1. K<sub>2</sub>SCl<sub>4</sub> in I4/mmm, No. 139: r2SCAN+rVV10 average electron effective mass 0.84 m0
2. Zn<sub>2</sub>(PO<sub>4</sub>)(OH) in P-1, No. 2: r2SCAN average electron effective mass 0.43 m0
3. GeAs<sub>2</sub>O<sub>7</sub> in P-1, No. 2: r2SCAN average electron effective mass 0.46 m0
4. K<sub>3</sub>Mo<sub>2</sub>Br<sub>9</sub> in P6<sub>3</sub>/m, No. 176: r2SCAN+U+rVV10 average electron effective mass 2.70 m0